orthorhombic In₃NP₂ in Imm2, no. 44
functional: r²SCAN
B_0: 84 GPa